* Cl₈CsScSn₂ in P3̄, #147: r2SCAN+rVV10 volume 29 Å³/atom
* Hf₄N₂Si in Cmcm, #63: r2SCAN volume 15 Å³/atom
* Ag₂CuZn₃ in Cmmm, #65: r2SCAN volume 15 Å³/atom
* Na5InO4 in Pmmn: r2SCAN volume 15 Å³/atom
* HgUI4 in C2/c: r2SCAN+rVV10 volume 42 Å³/atom
* F₂HgINa in P2₁/m, #11: r2SCAN+rVV10 volume 21 Å³/atom
* Zr6InGa in P4/mmm: r2SCAN volume 21 Å³/atom
* MoSb2 in C2/m: r2SCAN volume 21 Å³/atom